First-principles data

Crystal & Symmetry & Case & Method & Remark & min. Bi–1NN distance [Å] & Longest Bi–neighbour distance in the first coordination sphere [Å] \\
\hline
Ga$_4$As$_3$Bi & #215 & +1.5% [001]/[110] shear strain & PBEsol & doubtful: the k-mesh, or the interpolation on it, may be too coarse & 2.642 & 2.651 \\